Computed values

formula & case & theory & remark & quadrupole coupling C_Q of ⁷¹Ga [MHz] \\
\hline
amorphous gallium-zinc oxide (5:1 Ga:Zn) & Ga atom (bonded to 4 O at 1.81 to 1.96 Å), pristine, quenched model 5 & HSE06 on r²SCAN geometries & such values missed their lab check; a learned potential made the glass & -19.8 \\